compound, space group, case, theory, remark, result
diamond cubic Si, Fd-3m, "Fe on Si's site, charge +1, spin 3/2, about Cs symmetry", PBEsol on HSE06 geometries, not fully relaxed; another electronic state than HSE06's; may be spin-contaminated; not a gapped ground state in this method; sensitive to the k-mesh, net spin on all the Fe atoms 2.75 electrons; net spin on all the Si atoms 0.25 electrons
disilicon dinitride oxide, Cmc2₁, "iron on the silicon site (FeSi), defect charge -1, electron spin 5/2, point symmetry ~C1", PBEsol on HSE06 geometries, -, net spin on all the Fe atoms 3.87 electrons; net spin on all the N atoms 0.73 electrons; net spin on all the O atoms 0.25 electrons; net spin on all the Si atoms 0.15 electrons